DFT results

Within rev-vdW-DF2//r2SCAN+rVV10, the reaction Mo(NMe2)4 → C8H23MoN4* + H* (by C-H scission; Mo(NMe2)4 = tetrakis(dimethylamido)molybdenum) on disordered RuO₂ layer on Ru(0001), with 3.8 OH per nm² (a model of ruthenium's native oxide) (slab cell with a surface area of 1.57 nm²) (remark: not checked against measurements; a structure isn't fully relaxed; its electronic state is in doubt; one patch of a glass that a learned potential made) is found to have an energy of the adsorbed products relative to the separated reactants, with surface annealing of -2.58 eV.
Within HSE06-D3(BJ)//r2SCAN+rVV10, the reaction Mo(CO)6 → Mo(CO)5* + CO on OH-terminated α-cristobalite SiO₂(101) (single silanols, 4.9 OH/nm²) (slab cell with a surface area of 1.63 nm²) (remark: not checked against measurements) is found to have a reaction energy to the adsorbed products, relative to the separated reactants of 0.14 eV, a net reaction energy with reactants and products at infinite separation of 0.34 eV and a gaseous product desorption energy of 0.20 eV.
Within r2SCAN+rVV10, the reaction Ru(tmm)(CO)3 → Ru(tmm)(CO)2* + CO* (Ru(tmm)(CO)3 = tricarbonyl(trimethylenemethane)ruthenium) at a full inhibitor layer of diethyl sulfide (bound by Et2S → C2H5S* + C2H5*; 2.5 per nm²) on clean (0001) facet of Ru (slab cell with a surface area of 1.57 nm²) (remark: not checked against measurements; the inhibitors move aside, over an unknown barrier) is found to have a reaction energy to the adsorbed products, relative to the separated reactants of -1.95 eV.
Within rev-vdW-DF2//r2SCAN+rVV10, the reaction MoF6 → MoF5* + F* at a full inhibitor layer of pyridine (bound by pyridine → C5H4N* + ½ H2; 4.6 per nm²) on clean (110) facet of Mo (slab cell with a surface area of 1.54 nm²) (remark: not checked against measurements) is found to have a reaction energy to the adsorbed products, relative to the separated reactants of -0.78 eV.
The reaction Ru(tmm)(CO)3 → Ru(tmm)(CO)2* + CO (Ru(tmm)(CO)3 = tricarbonyl(trimethylenemethane)ruthenium) at a full inhibitor layer of butylphosphonic acid (bound by BuPO3H2 + OH* → PC4H10O3* + H2O; 4.7 per nm²), less one molecule per cell, on amorphous Ta2O5 with 4.7 OH per nm² (1.27 nm² cell) was studied in optB88-vdW//r2SCAN+rVV10 (remark: not checked against measurements; a surface atom is drawn up, over an unknown barrier; one patch of a glass that a learned potential made; the reference layer relaxed to a lower form; the slab has a lower form), where its net reaction energy with reactants and products at infinite separation equals 2.22 eV.
The reaction [C9H21NO3Si]H* + Ru(EtCp)2 → [C9H21NO3Si]Ru(EtCp)* + EtCpH (Ru(EtCp)2 = bis(ethylcyclopentadienyl)ruthenium) at a full inhibitor layer of (3-aminopropyl)triethoxysilane (bound by APTES → SiC9H22NO3* + H*; 1.7 per nm²) on amorphous Si3N4 with 4.3 NH2 and 4.3 NH per nm² (1.16 nm² cell) was studied in ωB97M-V//r2SCAN+rVV10 (remark: not checked against measurements; a spectator ligand has slipped on or left its metal; its edge-sharing tetrahedra may be unusually reactive; one patch of a glass that a learned potential made; the reference layer relaxed to a lower form; the slab has a lower form), where its reaction energy to the adsorbed products, relative to the separated reactants equals 3.14 eV.
Within optB88-vdW//r2SCAN+rVV10, the reaction O-H* + MoO2Cl2 → O-MoO2Cl* + HCl at a full inhibitor layer of butanethiol (bound by BuSH + OH* → C4H9S* + H2O; 3.8 per nm²), less one molecule per cell, on OH-covered m-HfO₂(-111) (terminal hydroxyls: 2.3 nm⁻², bridging hydroxyls: 2.3 nm⁻²) (slab cell with a surface area of 1.31 nm²) (remark: not checked against measurements) is found to have a net reaction energy with reactants and products at infinite separation of 0.01 eV.
The reaction PCl3 → PCl2* + Cl* on Ge(100)-(2×1), with one H on each dimer atom (1.28 nm² cell) was studied in r2SCAN+rVV10 (remark: not checked against measurements; other bonds change too), where its reaction energy to the adsorbed products, relative to the separated reactants equals -0.44 eV.
The reaction Si-H* + Hf(NEtMe)4 → Si-Hf(NEtMe)3* + HNEtMe (Hf(NEtMe)4 = tetrakis(ethylmethylamido)hafnium) on Si(100)(2×1) saturated with one OH/H pair per dimer (all OH on one side of the row) (slab cell with a surface area of 1.18 nm²) was studied in HSE06-D3(BJ)//r2SCAN+rVV10 (remark: not checked against measurements), where its reaction energy to the adsorbed products, relative to the separated reactants equals -0.80 eV, its net reaction energy with reactants and products at infinite separation equals -0.42 eV and its gaseous product desorption energy equals 0.37 eV.
Within rev-vdW-DF2//r2SCAN+rVV10, the reaction [C3H5O]* + HfCl4 → Cl* + [C3H5O]HfCl3 at a full inhibitor layer of acetone (bound by acetone → C3H5O* + ½ H2; 4.7 per nm²) on clean (110) facet of W (slab cell with a surface area of 1.48 nm²) (remark: not checked against measurements) is found to have a net reaction energy with reactants and products at infinite separation of -0.09 eV.
The reaction MoCl5 → MoCl4* + Cl* at a full inhibitor layer of bis(dimethylamino)dimethylsilane (bound by SiMe2(NMe2)2 → SiC4H12N* + C2H6N*; 1.3 per nm²) on clean C54-TiSi₂(001) (slab cell with a surface area of 1.57 nm²) was studied in rev-vdW-DF2//r2SCAN+rVV10 (remark: not checked against measurements; other bonds change too; the inhibitors move aside, over an unknown barrier; the slab has a lower form), where its reaction energy to the adsorbed products, relative to the separated reactants equals -5.16 eV.
The reaction Ru(EtCp)* + H2 → RuH* + EtCpH on Cu2O(100) with 5.6 bridging OH per nm² (a model of copper's native oxide), carrying the product of O-H* + Ru(EtCp)(dmpd) → O-Ru(EtCp)* + Hdmpd (slab cell with a surface area of 1.43 nm²) was studied in optB88-vdW//r2SCAN+rVV10 (remark: not checked against measurements; the precursor's own reaction is doubtful), where its reaction energy to the adsorbed products, relative to the separated reactants equals 0.04 eV, its net reaction energy with reactants and products at infinite separation equals 2.76 eV and its gaseous product desorption energy equals 2.72 eV.